First-principles data

Crystal  System  Method  Remark  NQCC C_Q for ¹⁷O [MHz]
amorphous 4:1:1 indium-gallium-zinc oxide  O atom (bonded to 1 In, 1 Ga and 1 Zn at 1.83 to 2.14 Å), quenched structure 4, no defects  HSE06 on r²SCAN geometries  such values missed their lab check; a learned potential made the glass  5.07